Computed values

SrZn2N2 (I41/amd) by r²SCANh => atomic volume 16.2 A^3/atom
CaMg2 (P6_3/mmc, hexagonal) by DFT-PBE => E_f -0.12 eV/atom [expt.: formation enthalpy -42 kJ/mol (C14 Laves)]
Th2NCl2 (P-3m1, trigonal) by r²SCAN+rVV10 => E_f -2.03 eV/atom
Cs3KO2 (R-3m) by DFT-HSE06 => calculated bandgap energy 1.61 eV